DFT results

compound; symmetry; functional; remark; result
MnAuSi2; Pmm2; r2SCAN meta-GGA; -; "density 8.11 g/cm³; energy above competing phases 74 meV/atom; cohesive energy 4.12 eV/atom; states at Fermi level 0.29 per eV per atom"
KSiNH4F14; P1; r2SCAN meta-GGA; -; bulk modulus 13 GPa
LaNdCo3; Cmc21; r2SCAN meta-GGA; -; "density 7.76 g/cm³; energy above competing phases 20 meV/atom; states at Fermi level 0.65 per eV per atom"
FeReF7; P-1; r²SCAN+U+rVV10; -; net moment 0.00 μB/atom
Ag3Ge2; P-6m2; r2SCAN meta-GGA; -; volume 17.9 Å³/atom
HoCdMnScO6; R3; r²SCAN+U; 4f levels left out; calculated band gap 2.69 eV
V3Mn4C5; P-3m1; r2SCAN meta-GGA; -; "largest atomic moment 2.41 μB; magnetisation 0.00 T; size of the spin polarisation at Fermi level 0.00 %; lead of parallel spins over the best other order -19 meV per magnetic atom"
Cs2AgScF6; Fm-3m; r2SCAN meta-GGA; -; "density 4.90 g/cm³; energy above competing phases -19 meV/atom; cohesive energy 4.57 eV/atom"
Y2Ge; I4/mcm; r2SCAN meta-GGA; the magnetic order is undecided; net moment 0.65 μB/atom
RbKS2; P-62m; derived from G₀W₀@HSE06; -; widening of HSE06's gap by G0W0 1.66 eV
LaGaWO6; P63/m; r2SCAN meta-GGA; -; energy of formation -2.55 eV/atom
K2VO(SeO4)2; P212121; r²SCAN+U+rVV10; -; "shear modulus 15 GPa; Young's modulus 42 GPa"